ScI3 (R-3): calculated and measured properties

Cohesive energy
- calculated, the RPA on formation and cohesion (on r2SCAN's orbitals): 3.31 eV/atom
- calculated, r2SCAN+rVV10: 3.58 eV/atom
- calculated, diffusion Monte Carlo on cohesion (with LDA's fixed nodes): 3.4 eV/atom
- expt.: 3.23 eV per atom (heats of formation)

Density
- calculated, HSE06+D3: 4.405 g/cm³
- calculated, r2SCAN+D3(BJ): 4.618 g/cm³
- calculated, r2SCAN+D4: 4.55 g/cm³
- calculated, r2SCAN+rVV10: 4.66 g/cm³
- calculated, vdW-DF-cx: 4.8 g/cm³
- expt.: 4.65 g/cm³
- expt.: 4.7 g/cm³